With DD-PBE0, we obtain for trigonal ordered Cd0.5Zn0.5S in No. 156 (+2% biaxial strain in the (0001) plane) a calculated bandgap energy of 2.52 eV.